Calculated properties

At the r2SCAN+rVV10 level, glassy 89Al2O3–11La2O3 (mol%) (remark: a learned potential made the glass) shows a high-frequency relative permittivity (ε∞) of 3.00 and a relative permittivity εr (static) of 10.9.

According to HSE, lithium replacing silicon (Li(Si)) in glassy Si42.86N57.14 (mean over sites) (remark: this method failed its lab check in oxides; a learned potential made the glass) has an E(−1/−2) - E_VBM of 2.34 eV, an E_CBM - E(−1/−2) of 1.87 eV, an E(−2/−3) - E_VBM of 2.40 eV, an E_CBM - E(−2/−3) of 1.81 eV, an E(−1/−3) - E_VBM of 2.37 eV and an E_CBM - E(−1/−3) of 1.84 eV.

According to r2SCAN+rVV10, glassy Ga8Te80S12 (remark: a learned potential made the glass; the alloy has partly unmixed; this method failed its lab check; its conductivities tend to be low) has an Allen–Feldman thermal conductivity κAF at 300 K of 0.138 W/m-K and a thermal diffusivity at 300 K of 0.118 mm²/s.

According to r2SCAN+rVV10, glassy 65SnO2–35ZnO (mol%) (remark: a learned potential made the glass; this method failed its lab check; its conductivities tend to be low) has an Allen–Feldman κ at 600 K of 0.933 W/m-K.

According to r²SCAN, glassy 78.6Al2O3–21.4ZrO2 (mol%) (remark: a learned potential made the glass) has a DC dielectric constant of 10.267.

According to r2SCAN+rVV10, amorphous In75Hf25 oxide (remark: a learned potential made the glass) has a density of 7.56 g cm⁻³.

According to r2SCAN with HSE06's shift, amorphous As16Se48S26Te10 (remark: a learned potential made the glass; this method failed a lab check: Tauc gap, between like materials) has a calculated Tauc gap of 1.382 eV.

At the r2SCAN+rVV10 level, glassy Hf0.59Al0.41O0.86N0.623 (remark: a learned potential made the glass) shows a constant-volume specific heat (harmonic approximation, 100 K) of 0.122 J g⁻¹ K⁻¹, a constant-volume specific heat (harmonic approximation, 150 K) of 0.187 J g⁻¹ K⁻¹, a constant-volume specific heat (harmonic approximation, 200 K) of 0.241 J g⁻¹ K⁻¹, a constant-volume specific heat (harmonic approximation, 250 K) of 0.285 J g⁻¹ K⁻¹, a constant-volume specific heat (harmonic approximation, 300 K) of 0.318 J g⁻¹ K⁻¹ and a constant-volume specific heat (harmonic approximation, 400 K) of 0.362 J g⁻¹ K⁻¹.

At the r2SCAN+rVV10 level, glassy 61.3Ta2O5–24.2BaO–14.5GeO2 (mol%) (remark: a learned potential made the glass) shows a density of 7.04 g cm⁻³.

According to r2SCAN+rVV10, glassy Al0.56Hf0.44O1.594N0.084 (remark: a learned potential made the glass) has a high-frequency relative permittivity (ε∞) of 3.70 and a relative permittivity εr (static) of 13.6.

According to r²SCAN, melt-quenched amorphous Fe73B16Ta11 (remark: a learned potential made the glass) has a constant-volume specific heat (harmonic approximation, 100 K) of 0.190 J g⁻¹ K⁻¹, a constant-volume specific heat (harmonic approximation, 150 K) of 0.262 J g⁻¹ K⁻¹, a constant-volume specific heat (harmonic approximation, 200 K) of 0.304 J g⁻¹ K⁻¹, a constant-volume specific heat (harmonic approximation, 250 K) of 0.330 J g⁻¹ K⁻¹, a constant-volume specific heat (harmonic approximation, 300 K) of 0.347 J g⁻¹ K⁻¹ and a constant-volume specific heat (harmonic approximation, 400 K) of 0.366 J g⁻¹ K⁻¹.

According to r²SCAN, glassy 79ZrO2–21HfO2 (mol%) (remark: a learned potential made the glass) has a DC dielectric constant of 23.146.